DFT results

* Co2AlSn2 [P-3m1, no. 164], ε_biax = +2% in the (10-10) plane, all other strains zero: r²SCAN density of states N(E) averaged over approximately EF ± 0.2 eV 0.354 states/eV per atom, elastic strain energy 12.28 meV/atom, mean in-plane normal stress in the tension-positive convention 5.903 GPa
* LaGeTe3 [P-31m, no. 162]: r²SCAN+D3(BJ) formation energy -0.90 eV atom⁻¹
* Fe2CoNiGe8 [Immm, no. 71], -0.8% biaxial strain parallel to (010): AM05 calculated band gap 0.00 eV
* ordered Hf0.5Zr0.5NbO4 [Cm, no. 8]: r²SCAN density 6.098 g/cm^3, mean nearest-neighbor separation 2.011 Å, a 10.63 Å, lattice parameter b 4.085 Å, c-axis length 7.859 Å, cell angle beta (conventional cell) 111.4 degrees